First-principles data

At the HISS level, Cd4SeSPo2 in Fmm2 (remark: doubtful: it includes the strain energy of another functional's geometry) shows a total energy with respect to the I-4-ordered phase of 23.17 meV/atom. At the DFT-r2SCAN level, MgHgSi2As4 in Ama2 (remark: doubtful: it includes the strain energy of another functional's geometry) shows a total energy with respect to the I-4-ordered phase of 90.12 meV/atom.